DFT results

Compound, Space group, Functional, Result
Cu3Au-type ZrPt3, -, r2SCAN, calculated bandgap 0.0 eV
ordered Sn0.25Ge0.125Si0.625, "P-42m, tetragonal", PBEsol, minimum optical phonon frequency ω_min at the Γ point (imaginary modes negative) 66.35 cm⁻¹
YAl2GaN4, "Pmm2, orthorhombic", PET-OMAD-S (machine-learned potential), bulk modulus B 164 GPa
Na3LuI6, "R3, rhombohedral", HSE06, V/N 39 A^3/atom
Cs2TeCl4Br2, I4/mmm, r2SCAN, reciprocal of the direction-averaged inverse hole effective mass 1.498 m0
LaMo2Si2C, P4/mmm, vdW-DF-cx, heat of formation -0.5 eV/atom
BaBi2O4, "R-3m, rhombohedral", rVV10, reciprocal of the direction-averaged inverse hole effective mass 1.117 m0; isotropic shear modulus μ (Hill approximation) 13.13 GPa; Young's modulus (Voigt–Reuss–Hill average) 36.81 GPa; C11 106.5 GPa; C12 88.40 GPa
Ti3NbAl2C2, P3m1, r2SCAN+D3(BJ)-ATM+SOC, heat of formation -0.8 eV/atom